DFT results

According to r2SCAN molecular dynamics, one impact of a neutral 25 eV Ne atom on initially bare Si(100), with buckled dimers (p(2×2)), after adding 13.5 F per nm² (incident along the normal, on a line that passes 0.72 Å from F 1.0 Å above the top and 1.81 Å from Si 0.2 Å below the top, slab at 0 K) (remark: one trajectory, not a mean) has a maximum depth d_max of Ne below the topmost host atom (negative above it) of -0.41 angstrom, a shortest distance reached between the projectile and any fluorine atom of 1.33 angstrom, a shortest distance reached between the projectile and any silicon atom of 1.87 angstrom, a highest single-atom silicon recoil energy in the target of 11.23 eV and a highest single-atom fluorine recoil energy in the target of 6.79 eV.